Calculated properties

DFT-HSE06 run on an O vacancy with added N near the interface of amorphous Al2O3 on amorphous InGaZnO4, 5.1 Å into the amorphous Al2O3 from interface 2 (remark: one site in one model; this method missed its lab check) finished: A_iso(14N) of the atom with the highest spin population, q = +2 = 29.2 MHz
r2SCAN+rVV10 run on H2O adsorbed on chlorinated α-Al2O3(0001), with 5.1 terminal Cl and 5.1 bridging OH per nm², non-dissociative adsorption, θ = 0.73 nm⁻² finished: net Bader charge of the adsorbate = -0.03 e, change in vacuum level on adsorption = -0.51 eV